DFT-r2SCAN run on zircon-type ZrSiO4, migration of the Ti interstitial, +2 charge state, unpaired electrons: 2 (remark: this method missed its lab check) finished: ΔEm ([0 0 1] direction) = 0.31 eV